Calculated properties

rock salt NbC (Fm-3m)
functional: r2SCAN+SOC
remark: doubtful
density of states N(E) averaged over approximately E_F ± 0.4 eV: 0.348 states/eV per atom

NbMoS3Se (P3m1), P substituting for S (site 3 of 3), 1 in 12
functional: rev-vdW-DF2
density of states N(E) averaged over approximately E_F ± 0.4 eV: 0.393 states/eV per atom

ZrN (P63/mmc), +0.8% biaxial strain in the (0001) plane
functional: optB88-vdW
density of states N(E) averaged over approximately E_F ± 0.4 eV: 0.262 states/eV per atom

TaSi3C4 (P3m1)
functional: r2SCAN
density of states N(E) averaged over approximately E_F ± 0.4 eV: 0.243 states/eV per atom

Mo2MnMgN4 (P-3m1), Cd-on-Mg substitution (Cd(Mg)), 1 in every 4 substituted
functional: r2SCAN
density of states N(E) averaged over approximately E_F ± 0.4 eV: 0.277 states/eV per atom
spin polarization near the Fermi level: -8.34 %
net spin magnetisation per cell: 12.04 μ_B
largest on-site spin moment: 2.670 μ_B

Pb2Si4C5Ge (Cm)
functional: LDA
remark: doubtful: the cells may differ in a second way, such as a distortion that only some of them made, so their differences needn't come from the stated change
density of states N(E) averaged over approximately E_F ± 0.4 eV: 0.218 states/eV per atom

Ti3Sb (Pm-3n), neutral Ti on the Sb site (Ti(Sb)), cell size N_atoms = 32
functional: PBEsol
density of states N(E) averaged over approximately E_F ± 0.4 eV: 1.458 states/eV per atom

HfZr2N3 (C2/m)
functional: PBE
density of states N(E) averaged over approximately E_F ± 0.4 eV: 0.309 states/eV per atom

cubic TiC, B-on-C substitution (B(C)), 1 in every 16 substituted
functional: LDA
density of states N(E) averaged over approximately E_F ± 0.4 eV: 0.177 states/eV per atom

InNb4C3 (P63/mmc)
functional: revTPSS
density of states N(E) averaged over approximately E_F ± 0.4 eV: 0.273 states/eV per atom

PbSnTe2 (Pmma), In substituting for Pb, 12.5% In
functional: PBE
density of states N(E) averaged over approximately E_F ± 0.4 eV: 0.164 states/eV per atom

Al5Rh2Ru3 (C2/m)
functional: PBE
remark: doubtful
density of states N(E) averaged over approximately E_F ± 0.4 eV: 0.446 states/eV per atom

InPd5P (P4/mmm)
functional: MS2
density of states N(E) averaged over approximately E_F ± 0.4 eV: 0.195 states/eV per atom

SrCuP (P63/mmc), Ge substituting for P, 1 in 8
functional: PW91
density of states N(E) averaged over approximately E_F ± 0.4 eV: 0.165 states/eV per atom

PtRuNa4Sb4 (P-1), neutral Sb-site vacancy (V(Sb)), cell size N_atoms = 30
functional: BLYP
density of states N(E) averaged over approximately E_F ± 0.4 eV: 0.505 states/eV per atom

HfNbS4 (P-3m1)
functional: r2SCAN+rVV10
density of states N(E) averaged over approximately E_F ± 0.4 eV: 0.333 states/eV per atom